formula	space group	functional	result
monoclinic W$_3$Mo	#8	r²SCAN	W 5d PDOS per atom integrated over occupied states 4.9; E$_F$-referenced center of mass of the occupied W 5d partial DOS -3.20 eV; Mo 4d PDOS per atom integrated over occupied states 5.2; E$_F$-referenced center of mass of the occupied Mo 4d partial DOS -3.13 eV
orthorhombic LaPt$_2$Au$_{10}$	#69	r²SCAN	Au 5d PDOS per atom integrated over occupied states 9.7; E$_F$-referenced center of mass of the occupied Au 5d partial DOS -4.32 eV
triclinic C$_{11}$H$_{11}$CdN$_3$O$_8$	#2	r2SCAN+rVV10	N 2p PDOS per atom integrated over occupied states 3.0; barycentre of the filled part of the N 2p band referenced to the valence band edge E$_v$ -5.57 eV; H 1s PDOS per atom integrated over occupied states 0.5; barycentre of the filled part of the H 1s band referenced to the valence band edge E$_v$ -6.61 eV
Ag2In2Bi	P4/mbm	r²SCAN	Bi 6s PDOS per atom integrated over occupied states 1.9; E$_F$-referenced center of mass of the occupied Bi 6s partial DOS -10.74 eV; Bi 6p PDOS per atom integrated over occupied states 3.1; E$_F$-referenced center of mass of the occupied Bi 6p partial DOS -2.89 eV